Calculated properties

Within optB88-vdW on rev-vdW-DF2 geometries, an ordered monolayer of the carboxylic acid C12H24O2 (R-COOH → RCOO* + ½ H2, R = undecyl) on clean Ta(110) (2-molecule cell, 5.21 molecules/nm²) (remark: not checked against measurements; noisy by about 0.05 eV) is found to have a bare-substrate work function of 4.99 eV. Within harmonic transition-state theory on optB88-vdW//rev-vdW-DF2, the reaction Sc(Me-amd)Cp2* → Sc(Me-amd)(Cp)* + (Cp)* on Sc/Si-terminated ScSi(010) (axes c < a < b) (Me-amd: N,N'-dimethylacetamidinate) (remark: the same calculation in rev-vdW-DF2 missed its lab check on barriers) is found to have a common logarithm of the rate constant of the back reaction in s⁻¹ per site, at 300 °C and unit coverages of 4.9 and a log10 of the reaction probability per gas-surface collision at 300 °C of 0.0. Within r2SCAN, an O atom (bonded to 4 In; 2.38 Å from the defect) at an O vacancy (charge +2; the missing O was bonded to 4 In; nearest metals In at 2.1 Å, In at 2.2 Å, In at 2.4 Å, In at 2.7 Å and In at 3.2 Å) in amorphous In-Ga mixed oxide with a molar In-to-Ga ratio of 2:1 (remark: not checked against measurements; a learned potential made the glass; without the cell's charged background, about 0.2 eV higher per unit of positive charge; with the core hole its sign may differ) is found to have an initial-state O 1s core-level shift (CLS) from the mean O binding energy in the defect-free film of 0.12 eV and an initial-state ΔBE(O 1s) vs. the same atom without the defect of 0.37 eV. the aqueous conversion of [Sb(C2H3O2)2(OH)(H2O)] (seesaw, singlet, ligand bound by 2 carboxyl O) to [Sb(C2H3O2)2(OH)(H2O)2] (square pyramidal, singlet, ligand bound by 2 carboxyl O) (balanced by liquid water; ligand, in any protonation state: acetate) was studied in ωB97M-V/SMD//B3LYP-D4 with 12 explicit outer waters and a learned potential's vibrations (remark: not checked against measurements; unsure by about 10 kJ/mol), where its Gibbs energy change under standard-state conditions at 25 °C equals 7.0 kJ/mol. Within r2SCAN+rVV10 on rev-vdW-DF2 geometries, an ordered monolayer of the phosphonic acid C18H39O3P (R-PO(OH)2 → RPO3H* + ½ H2, R = octadecyl) on bare Al(111) (3.63 molecules per nm², 1 per cell) (remark: not checked against measurements) is found to have a bare-substrate work function of 4.17 eV. Within optB88-vdW//rev-vdW-DF2, the reaction acac* → CH3C(CH)O* + CH3CO* on Al-terminated NiAl(100) (acac: acetylacetonate) (remark: not checked against measurements) is found to have a reaction energy at infinite separation of the adsorbed species of -0.53 eV. The reaction In-O + NH3 → In-NH2 + H-O of one molecule with one In-O bond in a-In$_{2}$O$_{3}$ (one 2.15 Å bond taken as a low-product site, its attacked In bound to 6 O and its leaving O bound to 4 In at 95°, 103° and 124° to the bond) was studied in r2SCAN+rVV10 (remark: a learned potential made the glass), where its change in zero-point energy on forming the prereaction complex from the gas-phase molecule and the empty glass equals 0.13 eV. Within HISS, an O vacancy near the interface of SiO2 on GaN(1-100) (2.3 Å into the amorphous SiO2 from interface 1, at a site bonded to 2 Si) (remark: one site in one model; shallow levels aren't counted) is found to have a preferred charge state in the p-type limit (Fermi level at the GaN VBM) of 2 e and a q (E$_{F}$ at GaN CBM) of 0.00 e. Within r2SCAN+rVV10, the band of the O-C stretch of CH3 bonded to O (3 modes per cell) at the reacting site after the step O-H* + Si(nPr)(OMe)3 → O-Si(nPr)(OMe)2* + MeOH on amorphous SiO$_{2}$ surface model (OH coverage = 4.1 nm⁻²) (supercell cross-section 1.5 nm²) (remark: such values missed their lab check in r2SCAN+rVV10; one small patch, and a learned potential made the glass; the product may have lower forms) is found to have an intensity-weighted harmonic frequency ΣI_iω_i/ΣI_i of 1092 1/cm and a harmonic wavenumber after deuteration (H → D) of 1062 1/cm. The etch step (*Ge)GeCl3 → *GeCl + GeCl2(g) (GeCl2 leaving; once the site has reacted with 2 HCl) on Ge(100)-(2×1), with one H on each dimer atom (1.28 nm² cell) was studied in transition-state theory on HSE06-D3(BJ)//r2SCAN+rVV10 (remark: r2SCAN+rVV10 missed its lab check on barriers; the products lie above the transition state), where its log (base 10) of the elementary rate constant for barrier crossing, in 1/s, at a temperature of 25 °C equals -1.3, its log (base 10) of the elementary rate constant for barrier crossing, in 1/s, at a temperature of 250 °C equals 5.0 and its log (base 10) of the elementary rate constant for barrier crossing, in 1/s, at a temperature of 600 °C equals 8.4. Within rev-vdW-DF2, SiI2CH2CHCH2 adsorbed on Co/Si-terminated CoSi2(110) (remark: this method missed its lab check; some starts fell apart, so it may be short-lived) is found to have a formation energy with CH$_{4}$(g), SiH$_{4}$(g), HI(g) and H$_{2}$(g) as reference species of -1.03 eV. The etch step CF3I(g) → CF3 (on 1 O and 1 Ti) + I (on 1 Ti), with the surface's Ti-O parted (CF3I breaking its C-I bond) on bare anatase TiO2(001) (1.28 nm² cell) was studied in HSE06-D3(BJ)//r2SCAN+rVV10 (remark: not checked against measurements; the surface is metastable, as it has a lower form), where its activation energy from the adsorbed state equals 2.03 eV, its relative energy of the transition state, with the separated reactants as zero equals 0.97 eV and its transition-state energy relative to the final state, E$_{TS}$ − E$_{FS}$ equals 3.83 eV.